DFT results

At the r²SCAN+rVV10 level, K4PtTeSe4 (Pmmm) shows an E_form of -1.0 eV/atom.

According to r2SCAN meta-GGA, PaCoGe (F-43m, No. 216) has an E_form of -0.5 eV/atom.

At the r2SCAN meta-GGA level, SrCu2O4 (Fmmm, No. 69) (without spin polarization) shows an E_form of -1.4 eV/atom.

At the HSE06 hybrid DFT level, rock-salt LiBr (Fm-3m, No. 225) shows an E_form of -1.7 eV/atom. Measurements on it find a formation enthalpy of -350 kJ/mol, or -1.81 eV/atom (cubic).

At the PBE+U level, Fe3O4 (Pmma, No. 51) shows an E_form of -1.6 eV/atom. In the lab, Fe3O4 (Fd-3m) shows a formation enthalpy of -1118.4 kJ/mol.

According to r2SCAN meta-GGA, NaMgZr2F11 (Cm, No. 8) has an E_form of -3.9 eV/atom.

At the r2SCAN meta-GGA level, Ti6SiSb (Pm-3) shows an E_form of -0.4 eV/atom.

At the r2SCAN meta-GGA level, KGd5S6 (C2/m, No. 12) shows an E_form of -2.2 eV/atom.

At the GGA-PBE level, Ba5Al12 (Immm) shows an E_form of -0.2 eV/atom.

At the r2SCAN meta-GGA level, Lu2ZrO5 (Cmcm, No. 63) shows an E_form of -3.8 eV/atom.

At the r²SCAN+U level, Fe2O(AsO4) (Pnma, No. 62) shows an E_form of -1.6 eV/atom.

At the r²SCAN+U level, Al5CrO6(OH)6 (Cm, No. 8) shows an E_form of -2.5 eV/atom.